AuGeTe [P21/c]; r2SCAN+rVV10; enthalpy of formation: -0.01 eV per atom
Sr2AgRhO6 [P21/c]; HSE06; calculated band-gap energy: 0.00 eV
Sr6Au2N [P21/c]; r²SCAN; mean atomic volume: 33.8 Å^3/atom
ZrPd2Au6 [C2/m]; r²SCAN (remark: metallic, and in good metals electrons carry most of the heat); bulk modulus divided by modulus of rigidity: 4.01; longitudinal wave velocity: 3.63 km s⁻¹; S-wave velocity V_S: 1.57 km s⁻¹; mean acoustic wave velocity: 1.77 km s⁻¹; Debye temperature: 204 K; κ_L,min: 0.56 W/mK
LiPuAg2Sb2 [P-3m1]; r²SCAN; bandgap calculated with spin–orbit coupling (SOC): 0.00 eV
Ti4VIr3 [Pmmm]; r²SCAN; paramagnetic Curie temperature θ_p: 115 K
LiAcVN3 [Cmcm]; r²SCAN; number of electrons in occupied 6d states per Ac atom: 1.3; occupied Ac 6d band centre relative to the VBM: -2.97 eV; number of electrons in occupied 5f states per Ac atom: 0.4; occupied Ac 5f band centre relative to the VBM: -2.44 eV; number of electrons in occupied 3d states per V atom: 3.1; occupied V 3d band centre relative to the VBM: -3.51 eV
KZrVO5 [C2/c]; r²SCAN; m_e* (13° from [101]): 0.89 m_0; electron effective mass along [010]: 1.3 m_0; m_e* (10° from [10−1]): 2.5 m_0
LiSi2N3 [Cmc21]; r²SCAN; single-crystal elastic constant C44: 146 GPa; single-crystal elastic constant C55: 113 GPa; single-crystal elastic constant C66: 116 GPa
Tm3Rh4Ge13 [Pm-3n]; r²SCAN; number of electrons in occupied 4p states per Ge atom: 2.6; occupied Ge 4p band centre relative to E_F: -3.66 eV
EuPtSb [Pnma]; r²SCAN; modulus of the Eu atomic spin moment with SO coupling: 6.70 μ_B
C9H11FN2O3 [P-1]; r2SCAN+rVV10; conduction-band density-of-states effective mass: 6.0 m_0; N_c at 300 K: 3.7e+20 cm⁻³; energy separation between the two lowest conduction bands: 0.34 eV; hole effective mass m_h*: 11 m_0; density-of-states mass m_d* for holes: 9.8 m_0; effective density of states in the valence band at 300 K: 7.7e+20 cm⁻³
Mg4PdPt2 [R-3m]; r²SCAN; CIELAB lightness L*: 85; a* (CIELAB colour): 1; CIE 1976 b* coordinate: 2; metric chroma C*_ab: 3
TaMoCN [Imm2]; r²SCAN (remark: metallic, and in good metals electrons carry most of the heat); bulk modulus divided by modulus of rigidity: 1.35; longitudinal wave velocity: 7.75 km s⁻¹; S-wave velocity V_S: 4.73 km s⁻¹; mean acoustic wave velocity: 5.22 km s⁻¹; Debye temperature: 708 K; κ_L,min: 2.0 W/mK
Sm2(C4O4)3·4H2O [P21/c]; r2SCAN+rVV10; enthalpy of formation: -1.17 eV per atom
Li2BeTiO4 [I-4]; HSE06; calculated direct band gap: 6.88 eV; bandgap calculated with spin–orbit coupling (SOC): 6.80 eV
BaMg2Zr2O7 [I4/mmm]; r²SCAN; mean atomic volume: 12.9 Å^3/atom
C12H18Co3N4O18 [P-1]; r2SCAN+U+rVV10; number of electrons in occupied 2p states per N atom: 3.7; occupied N 2p band centre relative to the VBM: -4.63 eV; number of electrons in occupied 1s states per H atom: 0.4; occupied H 1s band centre relative to the VBM: -7.44 eV; number of electrons in occupied 3d states per Co atom: 7.2; occupied Co 3d band centre relative to the VBM: -2.31 eV
KCePo2 [R-3m]; r2SCAN+rVV10; E_hull: 0.0 meV per atom; energy of cohesion: 3.94 eV per atom; calculated density: 6.19 g/cm³; DFT+SOC formation energy: -1.308 eV per atom
C-type CrP3O9 [Cc]; r2SCAN+U; electron effective mass along [010]: 24 m_0; m_e* (20° from [101]): 36 m_0
CoMoO3(SeO3)·H2O [P-1]; r2SCAN+U; maximum spin moment within an atomic sphere: 2.62 μ_B
Ge2VI6 [C2/m]; r2SCAN+U+rVV10; number of electrons in occupied 4s states per Ge atom: 2.0; occupied Ge 4s band centre relative to the VBM: -7.00 eV; number of electrons in occupied 4p states per Ge atom: 1.9; number of electrons in occupied 3d states per V atom: 3.7; occupied V 3d band centre relative to the VBM: -1.26 eV; number of electrons in occupied 5p states per I atom: 5.2
Eu3Rh8B6 [Fmmm]; r²SCAN; enthalpy of formation: -0.70 eV per atom
Y3RuIn3Ge2 [P-62m]; r²SCAN; distance between the nearest ruthenium and indium atoms: 2.78 angstrom; distance between the nearest indium and germanium atoms: 2.83 angstrom; distance between the nearest yttrium and ruthenium atoms: 2.97 angstrom